Relaxed structures from a DFT study of an O vacancy near the interface of Al2O3 on In-terminated InAs(001)

They can include metastable forms and reference structures, such as a clean host or a free molecule. Learned potentials proposed many of the starting structures, and made any amorphous part.

A periodic cell (Al124As80H4In96O207), relaxed in HSE06:
511
Lattice="12.2171 12.2171 0 -12.2171 12.2171 0 -0.1269 -0.2775 28.9809" pbc="T T T"
In 3.34 17.646 0.028
In 3.28 5.472 0.14
In 2.653 12.359 0.341
In 6.321 8.689 0.405
In -9.557 12.373 0.351
In -0.366 21.254 0.38
In -5.849 8.773 0.466
In -3.222 6.171 0.578
In -0.271 9.025 0.622
In -2.92 11.772 0.583
In 9.166 11.814 0.608
In -6.105 15.22 0.551
In 6.14 15.175 0.639
In -3.24 18.367 0.575
As 1.363 4.182 1.483
As 1.415 16.425 1.457
As 4.5 19.553 1.621
As 4.482 7.336 1.691
As 1.4 22.76 1.742
As 1.464 10.576 1.849
As -1.491 13.539 1.876
As 10.697 13.535 1.861
As -7.832 13.708 1.856
As 4.388 13.669 1.879
As 7.388 10.536 1.976
As -4.761 10.595 1.978
As -4.679 16.786 2.076
As 7.568 16.8 2.079
As -1.579 19.685 2.082
As -1.606 7.432 2.175
In 3.035 8.961 3.249
In 0.085 18.049 3.222
In 2.999 21.182 3.168
In 0.08 5.789 3.274
In -3.077 15.143 3.332
In 2.873 15.225 3.339
In 2.85 2.998 3.351
In 9.044 9.05 3.436
In 5.919 12.122 3.424
In -6.313 12.155 3.4
In 9.164 15.149 3.354
In 0.01 24.276 3.415
In 5.941 6.03 3.494
In -3.178 9.059 3.486
In 0.015 12.086 3.462
In 5.941 18.271 3.467
As 1.508 7.438 4.813
As -7.766 10.493 4.835
As -1.507 16.634 4.848
As 1.519 19.664 4.79
As -1.512 4.403 4.899
As 4.413 4.449 4.935
As 4.465 10.498 4.894
As -1.585 10.577 4.939
As -10.752 13.624 4.939
As -4.659 13.624 4.855
As 7.566 13.625 4.857
As 4.434 16.677 4.919
As -1.592 22.787 4.917
As -4.708 7.535 4.976
As 7.523 7.536 4.966
As 1.489 13.65 4.95
In -3.103 18.16 6.345
In -0.051 21.178 6.347
In -3.106 5.951 6.366
In -0.051 8.957 6.364
In -9.229 12.052 6.401
In -3.155 12.097 6.423
In 2.988 12.063 6.423
In 9.073 12.095 6.424
In -6.201 15.135 6.393
In 6.028 15.143 6.392
In -0.079 2.883 6.482
In 2.961 5.998 6.483
In -6.211 9.074 6.459
In 6.028 9.059 6.479
In -0.084 15.125 6.454
In 2.971 18.222 6.465
As -1.6 7.464 7.925
As 1.44 10.53 7.907
As -7.698 13.58 7.935
As 4.528 13.591 7.939
As -4.651 16.661 7.903
As 7.569 16.666 7.916
As -1.599 19.676 7.908
As 1.442 22.745 7.901
As 1.431 4.441 7.988
As 4.53 7.502 7.99
As -4.667 10.582 7.981
As 7.554 10.59 7.993
As -1.632 13.611 7.958
As 10.58 13.606 7.986
As 1.445 16.653 7.966
As 4.538 19.722 7.98
In -9.191 9.083 9.438
In 3.017 9.082 9.45
In -0.099 12.048 9.432
In -3.126 21.21 9.445
In -0.091 24.26 9.444
In -0.132 5.929 9.51
In -3.129 8.999 9.454
In -6.175 12.111 9.526
In 6.038 12.121 9.538
In -9.235 15.112 9.457
In -3.165 15.139 9.467
In 2.984 15.11 9.46
In 9.061 15.162 9.493
In -0.132 18.127 9.476
In -6.163 18.152 9.49
In 6.066 18.169 9.496
As 1.501 19.68 10.83
As 1.486 7.498 10.878
As 1.416 1.385 10.98
As -4.621 7.474 11.029
As -1.591 10.526 10.974
As -7.724 10.605 11.037
As 4.481 10.611 11.047
As 1.413 13.588 10.974
As -7.7 16.599 11.005
As 4.532 16.599 10.994
As -4.636 19.684 11.011
As -1.599 22.737 10.974
As -1.65 4.411 11.1
As -4.656 13.656 11.056
As 7.554 13.677 11.064
As -1.641 16.589 11.057
In 2.952 5.969 12.42
In 0.036 9.02 12.42
In 2.954 18.168 12.398
In 0.042 21.19 12.352
In -6.189 9.01 12.509
In 6.014 9.001 12.498
In -3.105 12.07 12.494
In 9.11 12.094 12.486
In -0.104 2.837 12.587
In -9.249 12.179 12.552
In 2.931 12.156 12.574
In -0.12 15.022 12.58
In -6.21 15.123 12.636
In -3.12 18.17 12.583
In -3.099 6.013 12.656
In 6.026 15.164 12.655
As 4.369 7.53 13.946
As 7.513 10.621 13.945
As -1.356 19.639 13.871
As 4.361 19.739 13.915
As 1.447 22.751 13.946
As 1.41 4.488 14.011
As -1.357 7.507 13.977
As -4.706 10.627 13.97
As 1.423 16.662 13.974
As 1.408 10.585 14.066
As -4.749 4.562 14.226
As -1.539 13.415 14.203
As 10.682 13.434 14.182
As -7.766 13.616 14.213
As 4.421 13.652 14.183
As -4.742 16.727 14.18
In -2.944 21.311 15.093
In -2.941 9.196 15.237
In -3.45 14.766 15.358
In 8.804 14.814 15.356
In 3.166 3.306 15.512
In 3.15 15.529 15.546
In 5.75 5.993 15.596
In -9.286 9.139 15.573
In 2.927 9.14 15.626
In 5.857 11.923 15.6
In 0.007 18.147 15.591
In 5.699 18.262 15.637
H -3.917 19.893 15.623
In 0.052 6.002 15.674
In -6.338 11.884 15.708
In -0.189 23.824 15.671
H -3.822 7.69 15.774
In -0.167 11.729 15.871
O 7.231 13.551 15.913
O -5.021 13.54 16.006
O -7.485 10.099 16.128
O 4.717 10.116 16.191
O -1.164 22.057 16.199
O -1.147 9.927 16.366
O 4.029 5.021 16.474
O 3.979 17.256 16.503
O 6.446 7.535 16.856
O -5.802 7.599 16.863
O -1.149 17.25 16.935
O -1.222 5.2 16.961
O 1.4 19.001 16.986
O 1.46 6.774 17.114
O 3.827 7.71 17.223
Al 5.235 8.744 17.208
Al -7.027 8.791 17.228
O -11.068 12.295 17.175
O 3.806 19.935 17.181
O 2.306 2.662 17.3
O 8.597 9.686 17.307
O -3.925 9.836 17.251
O 1.395 12.275 17.301
O -3.259 14.845 17.403
O 2.334 14.878 17.359
O 8.89 14.877 17.421
Al -4.174 20.164 17.543
O 1.752 21.866 17.489
Al 3.112 6.095 17.6
Al -4.226 8.086 17.568
O 1.829 9.62 17.61
Al 3.026 18.36 17.58
O -2.388 19.817 17.552
Al 7.226 13.626 17.678
O -3.994 17.504 17.735
O -0.831 1.763 17.813
O -2.417 7.774 17.753
O 5.872 12.426 17.772
Al -4.974 13.56 17.775
O -0.753 13.759 17.753
Al -2.341 18.082 17.811
Al -1.593 21.421 17.794
Al 0.858 1.686 17.854
O -4.009 5.366 17.893
Al -2.374 5.999 17.909
O -6.252 12.319 17.911
Al -1.365 9.192 17.954
Al 0.941 13.857 17.965
Al 1.275 20.336 18.158
Al 1.474 8.078 18.344
Al -10.385 11.182 18.369
O -3.579 12.655 18.449
O 8.558 12.659 18.404
O 5.97 9.686 18.459
Al -3.529 10.934 18.54
Al 8.745 10.951 18.511
Al 1.951 11.119 18.511
Al -4.001 15.973 18.535
Al -4.027 3.784 18.578
O -6.563 9.669 18.637
O 6.65 15.068 18.619
O 10.505 10.749 18.726
Al -2.244 13.922 18.697
Al 9.907 13.938 18.727
O -5.503 15.007 18.729
Al 5.249 11.231 18.836
Al 2.837 3.166 18.944
O 2.612 4.914 18.933
O -1.774 10.661 18.854
O -8.83 11.539 18.927
O -0.288 20.717 18.912
Al -7.154 11.29 18.995
Al 2.855 15.431 18.974
O 2.57 17.169 18.957
O -0.124 8.508 19.066
O 3.548 11.209 19.248
O 7.618 7.652 19.272
O -4.712 7.794 19.268
O -6.676 17.385 19.31
O 5.493 17.458 19.339
O 2.367 19.647 19.365
O 1.513 2.097 19.506
O 2.512 7.388 19.571
O 1.538 14.395 19.606
O -2.282 18.058 19.575
O -2.213 5.88 19.656
O -3.016 15.24 19.821
O -3.147 2.956 19.897
Al 6.371 6.529 19.872
Al -5.816 6.568 19.873
O 8.169 10.159 19.907
O -11.445 11.557 19.858
O 0.792 11.601 19.872
Al 5.704 15.844 19.898
O -4.165 10.234 19.973
Al -6.498 15.805 19.982
Al 6.674 9.157 20.101
Al 11.191 11.519 20.144
O -8.07 14.916 20.055
O 4.178 14.926 20.053
O 5.294 7.906 20.183
Al -5.649 9.209 20.192
Al -1.025 11.533 20.189
O 10.527 13.131 20.326
O -1.601 13.175 20.315
Al 1.991 5.754 20.443
O -6.937 7.864 20.411
Al 1.908 18.003 20.436
O 0.173 18.437 20.373
O -0.812 3.374 20.494
O 0.236 6.217 20.451
O -0.709 15.639 20.513
Al -1.047 5.05 20.642
O 5.736 10.925 20.581
Al -1.12 17.283 20.605
Al -0.595 20.105 20.58
Al 3.567 20.181 20.558
Al -0.531 7.873 20.709
O -6.67 10.92 20.755
Al 0.715 2.746 20.909
Al -3.189 18.805 20.947
Al 3.74 7.87 20.964
Al -3.08 6.592 21.053
O -2.29 8.157 21.105
Al 0.807 15.075 21.058
O -2.324 20.332 21.052
O -4.736 6.1 21.234
O -9.187 9.496 21.236
Al 4.049 10.91 21.239
O 2.994 9.474 21.326
O -4.826 18.307 21.284
Al -2.237 2.341 21.402
O 1.653 4.14 21.382
Al 8.931 9.729 21.437
Al -10.687 12.19 21.373
Al 1.474 12.264 21.419
Al -2.159 14.646 21.353
O 6.538 15.877 21.429
Al -3.316 9.802 21.479
O 10.615 10.509 21.497
O 3.207 12.499 21.499
O 1.711 16.498 21.546
O 3.103 18.77 21.517
O -1.626 10.578 21.575
O -8.953 12.426 21.644
O -5.823 15.933 21.597
O 3.128 6.338 21.665
Al -8.082 14.042 21.682
Al 4.215 13.997 21.677
O 7.351 8.805 21.848
O 5.894 13.374 21.815
O -6.403 13.486 21.774
Al -8.117 10.785 21.898
O 0.351 20.542 21.944
O 0.747 1.404 22.03
O -2.066 5.437 22.049
O -4.844 8.837 21.954
O -2.159 17.658 21.983
O 0.354 8.262 22.14
O 0.768 13.694 22.13
O 8.214 11.145 22.305
O -4.009 11.269 22.336
Al 6.47 11.722 22.321
Al -5.654 11.946 22.272
O -3.51 13.963 22.282
O 0.854 10.977 22.387
O 8.644 13.813 22.441
O 0.852 23.187 22.427
Al 1.706 21.616 22.494
Al -5.243 5.154 22.649
Al 1.733 9.363 22.64
Al 7.064 14.641 22.578
Al -5.179 14.664 22.737
O 4.797 7.947 22.791
Al -5.354 17.429 22.761
O 4.925 10.962 22.853
O 3.625 15.057 22.912
O -8.763 15.192 22.874
O -1.303 2.956 22.968
O -1.247 15.28 22.983
Al 4.027 18.643 22.991
Al -0.75 10.867 23.121
O 5.241 17.359 23.054
Al -0.781 22.981 23.066
Al 1.813 4.19 23.21
O -7.352 7.895 23.244
O -6.857 11.04 23.168
O 5.157 5.379 23.282
Al 3.732 6.639 23.318
Al 6.484 8.188 23.269
O -4.218 3.947 23.421
O 0.446 5.386 23.38
Al -5.645 8.149 23.376
O 10.83 12.423 23.417
Al -3.278 12.519 23.413
Al 1.661 16.758 23.37
O 0.291 17.838 23.395
Al 8.931 12.323 23.461
O -1.392 12.527 23.493
O -4.274 16.209 23.519
Al -0.188 1.63 23.614
Al -1.325 4.848 23.596
O 2.16 7.796 23.638
O -9.211 10.452 23.589
Al -1.448 17.204 23.594
Al 0.365 7.19 23.745
Al -0.174 13.968 23.682
O -5.06 12.972 23.818
Al 0.134 19.696 23.784
O 1.855 20.476 23.794
O -4.92 6.571 23.891
Al -7.704 16.118 23.946
O -4.972 18.903 23.94
O 2.578 10.18 23.988
O 7.02 12.268 24.017
Al 4.708 15.904 23.951
O 6.069 14.755 24.13
O 2.916 17.82 24.119
O 0.996 2.982 24.217
O -0.528 9.565 24.233
O -6.372 15.013 24.231
O -1.583 18.968 24.247
O -0.655 21.62 24.165
O 2.97 5.155 24.289
O -1.342 6.686 24.262
Al 4.025 11.079 24.341
O 1.058 15.373 24.301
Al -7.97 11.342 24.445
O 6.509 9.207 24.778
O -3.314 11.399 24.9
O -5.615 9.073 24.952
O 9.068 11.326 24.959
Al -3.897 3.57 25.09
O 4.327 12.645 25.074
O -7.804 12.904 25.11
Al 2.652 21.43 25.066
O 0.555 0.835 25.246
O -2.205 4.253 25.219
Al -3.91 15.912 25.191
Al 2.453 8.879 25.27
O 0.588 13.114 25.279
Al 6.351 13.345 25.318
Al -5.871 13.591 25.328
O -2.199 16.482 25.264
Al 7.436 10.652 25.353
Al -4.74 10.503 25.503
O 3.728 7.537 25.599
O 4.486 16.627 25.581
Al -4.986 6.31 25.676
O 0.851 7.741 25.68
Al -4.874 18.656 25.734
O 0.469 19.797 25.675
Al 1.24 2.393 25.85
O 4.232 10.016 25.769
O -7.987 10.173 25.755
O 8.105 14.177 25.812
Al 3.649 18.241 25.797
O 3.508 20.055 25.819
Al -1.846 6.817 25.903
Al -0.205 9.329 25.939
O -4.154 14.31 25.919
Al 1.288 14.666 25.896
Al -0.205 21.504 25.893
Al 3.575 5.734 25.954
Al -1.682 19.11 25.973
O 1.449 22.402 26.011
Al -7.045 8.478 26.079
Al 5.252 8.493 26.113
O 7.209 16.765 26.122
O -5.79 11.749 26.206
O -5.042 16.895 26.153
O -6.581 6.768 26.262
O -3.529 7.032 26.331
O 1.43 10.13 26.318
O 6.437 11.74 26.381
Al -11.559 11.767 26.449
O -3.387 19.252 26.416
O -0.862 10.948 26.487
Al -2.532 11.235 26.479
Al 0.672 11.783 26.5
O -0.825 23.099 26.503
O 6.019 7.043 26.624
Al 9.684 11.052 26.605
Al 3.998 13.465 26.595
O -9.489 14.651 26.646
Al -8.179 13.616 26.675
O 5.547 14.313 26.684
O 2.733 14.541 26.748
Al -6.708 16.346 26.729
Al -1.342 4.062 26.788
O -0.711 5.732 26.833
O -1.464 8.328 26.762
O 8.338 9.878 26.758
O -3.738 9.951 26.843
O -6.666 14.509 26.791
Al 5.638 16.079 26.76
Al -1.334 16.288 26.825
O -1.475 20.641 26.886
O 0.129 3.125 26.975
O 0.153 15.367 27.012
O -0.7 17.929 26.957
Al 5.047 10.939 27.087
Al -7.112 10.98 27.103
O 2.443 17.934 27.099
Al 0.87 18.843 27.128
O 2.324 5.704 27.203
Al 0.805 6.661 27.157
Al 8.662 13.957 27.521
Al -3.561 14.025 27.599
Al -3.171 20.742 27.617
Al -3.059 8.562 27.669
O -6.671 9.371 27.661
O -2.803 12.435 27.677
O 9.421 12.382 27.683
O -2.224 2.885 27.771
O 5.43 9.384 27.753
O 3.938 12.096 27.758
O -8.2 12.168 27.765
O -2.191 15.116 27.84
O -11.251 12.62 27.997
H -2.746 5.166 28.123
O 0.912 12.618 28.068
H -2.859 17.313 28.122
O 5.052 16.413 28.391
O -7.245 16.494 28.45
O 0.929 19.82 28.523
O 0.852 7.553 28.595
In -0.343 2.053 28.763
O -4.187 7.695 28.784
O 7.533 13.872 28.811
In -0.295 14.311 28.807
O -2.262 22.004 28.804
O -2.158 9.668 28.896
O -4.682 13.847 28.88
O -4.168 19.924 28.871
